At the r2SCAN level, Ir2 Sc1 Si4 (space group Pnma) shows a ΔH_f of -0.79 eV per atom.

According to r2SCAN, Co5Pt4 (space group I4/mmm) has a volume per atom of 13.0 Å³/atom.

At the r2SCAN+rVV10 level, CsKNa2Se2 (space group P4mm) shows an electron effective mass m_n* (density of states) of 0.28 m_0, an effective density of states for electrons at T = 300 K of 3.6e+18 per cm³, an energy separation to the next conduction band of 0.96 eV, an effective mass (holes) of 1.9 m_0, a density-of-states mass m_d* for holes of 3.1 m_0 and an effective density of states in the valence band at 300 K of 1.4e+20 per cm³.

At the r2SCAN level, Y6PtSe5 (space group C2/m) shows a reflectance trough wavelength of 420 nm and a reflectance at the dip of 18 %.

At the r2SCAN level, Au1 Pd1 Zn1 (space group I4mm) shows a partial DOS of Pd 4d states at E_F per eV and Pd atom of 0.26, a partial DOS of Au 5d states at E_F per eV and Au atom of 0.070 and a partial DOS of Zn 3d states at E_F per eV and Zn atom of 0.008.

At the r2SCAN level, Mg6Cd2Ga (space group P-62m) shows a real dielectric function ε_1(633 nm) of -32 and an ε″(633 nm) of 27.

At the r2SCAN level, N1 Pd1 V2 (space group Pmmn) shows a V_zz(N) of -0.41 ×10²¹ V/m², an electric field gradient asymmetry η at the nitrogen nucleus of 0.46, an unsigned quadrupole coupling constant (QCC) of N of 0.203 MHz and a maximum nitrogen nuclear quadrupole resonance (NQR) frequency of 0.176 MHz.

At the r2SCAN level, Al1 Co2 Fe2 (space group R-3m) shows a V_zz(Al) of 0.50 ×10²¹ V/m², an electric field gradient asymmetry η at the aluminum nucleus of 0.00, an unsigned quadrupole coupling constant (QCC) of Al of 1.76 MHz and a maximum aluminum nuclear quadrupole resonance (NQR) frequency of 0.529 MHz.

At the r2SCAN level, KCm2F8 (space group C2/m) shows a 2p-projected electron count per F site in the occupied bands of 5.5 and a normalized first moment of the occupied F 2p projected density of states about E_F of -2.82 eV.

According to r2SCAN, Ge3 S1 Sc8 Se4 (space group R-3m) has a volume per atom of 20.4 Å³/atom.

At the r2SCAN level, CaBe2Ge2 (space group P4/nmm) shows a 400–700 nm absorption cross section per volume of a sphere in water in the small-particle limit of 12 μm²/μm³ and a 700–1350 nm absorption cross section per volume of a sphere in water in the small-particle limit of 6.5 μm²/μm³.

According to r2SCAN+rVV10, K3Cr2P3S12 (space group P21/c) has a minimum phosphorus–sulfur bond distance d_min of 1.97 Å, a minimum chromium–sulfur bond distance d_min of 2.38 Å and a minimum potassium–sulfur bond distance d_min of 3.10 Å.

According to r2SCAN+rVV10, Po1 Se1 Th1 (space group Pnma) has a ΔH_f of -1.63 eV per atom.

At the GW (G0W0@r2SCAN) level, Be1 Cd1 P4 Sn2 (space group I-4) shows a computed bandgap energy of 1.65 eV.

According to r2SCAN, LaAuZn2In (space group I-4m2) has a partial DOS of La 5d states at E_F per eV and La atom of 1.68, a partial DOS of La 4f states at E_F per eV and La atom of 0.10, a partial DOS of Au 5d states at E_F per eV and Au atom of 0.12, a partial DOS of Zn 3d states at E_F per eV and Zn atom of 0.016, a partial DOS of In 5s states at E_F per eV and In atom of 0.037 and a partial DOS of In 5p states at E_F per eV and In atom of 0.64.

At the r2SCAN+rVV10 shifted to the HSE06 gap level, Fr1 S4 Tl1 (space group P1) shows a principal refractive index at 589 nm (32° from b) of 2.43, a refractive index n at 44° from [100] (λ = 589 nm) of 2.76 and a refractive index n at 53° from [100] (λ = 589 nm) of 2.94.

According to r2SCAN, Al1 Ru3 Ti4 (space group Pmmm) has a 3d-projected electron count per Ti site in the occupied bands of 2.8, a normalized first moment of the occupied Ti 3d projected density of states about E_F of -2.64 eV, a 4d-projected electron count per Ru site in the occupied bands of 7.4, a normalized first moment of the occupied Ru 4d projected density of states about E_F of -3.23 eV, a 3p-projected electron count per Al site in the occupied bands of 2.5 and a normalized first moment of the occupied Al 3p projected density of states about E_F of -3.31 eV.

According to r2SCAN, Nb5 Ta7 (space group Cmmm) has a reflectance trough wavelength of 570 nm and a reflectance at the dip of 43 %.

According to HSE06, Fr2RuF6 (space group P-3m1) has a computed minimum direct band gap of 2.48 eV.

At the HSE06 level, Cs3 S8 Sc3 Ti1 (space group R-3m) shows a computed minimum direct band gap of 1.92 eV and a computed fundamental gap including spin–orbit effects of 1.88 eV.

At the r2SCAN level, Cs2 Ni3 S4 (space group Fmmm) shows a mean Bader effective charge Q_B of Cs of 0.80 e, a mean Bader effective charge Q_B of Ni of 0.49 e and a mean Bader effective charge Q_B of S of -0.77 e.

At the r2SCAN+U level, HgPu(PO4)2 (space group C2/m) shows a magnetization M of 0.33 μB/atom.

According to r2SCAN, TiNb4Sn (space group Cmmm) has a magnetization M of 0.00 μB/atom.

At the r2SCAN+U level, ZnMnO2 (space group I-42d) shows an ab-plane effective electron mass of 0.28 m_0 and an electron effective mass m_e* along the c direction of 0.29 m_0.